Calculated properties

## anatase TiO₂(101) without adsorbates, reaction Ti* + 2 BBr3(g) → [2 B in Ti's place, with 2 Br adsorbed]* + TiBr4(g) at a top Ti atom (originally bonded to 5 O), 1.55 nm² supercell
ωB97M-V//r²SCAN+rVV10 results
remark: not checked against measurements
ΔE_rxn of the conversion: -3.03 eV

## clean rutile GeO₂(110) surface, reaction Ge* + 2 AlCl3(g) → [2 Al in Ge's place, with 2 Cl adsorbed]* + GeCl4(g) at a top Ge atom (originally bonded to 5 O), 1.43 nm² supercell
HSE06-D3(BJ)//r²SCAN+rVV10 results
remark: not checked against measurements; sensitive to the slab's thickness; the new atom lies far from the old one's site
ΔE_rxn of the conversion: -5.07 eV